strontium yttrium oxide (SrY2O4) in No. 62, native yttrium interstitial (Y_i)
functional: r2SCAN with HSE06 band edges
remark: further charges may be stable
no. of unpaired e⁻ (charge +3): 0.00
no. of unpaired e⁻ (charge +2): 1
no. of unpaired e⁻ (charge 0): 1

zinc-blende GaAs in F-43m, Sb on Ga's site
functional: DD-RSH-CAM
ZPL for capture of a valence-band hole (initial charge state +1): 0.88 eV
Franck–Condon relaxation energy on hole trapping by the +1 charge state: 0.29 eV
average phonon energy for hole capture in charge state +1: 24 meV
lower limit of the Huang-Rhys parameter for hole capture at q = +1: 12.1
ΔEb (classical, nonradiative hole capture, q = +1): 0.30 eV
emission maximum assuming radiative hole capture by a center of charge +1: 0.59 eV